Computed values

Formula & Symmetry & Theory & DOS at EF [per eV per atom] \\
\hline
Y2NbIr4Ga3 & P-4m2 & DFT-r2SCAN & 0.62 \\
SrAg5In2 & Immm & DFT-r2SCAN & 0.37 \\
Sr2Pt6GeP & Pmmn & DFT-r2SCAN & 0.43 \\
Ba6Ga5N & R-3c & DFT-r2SCAN & 0.55 \\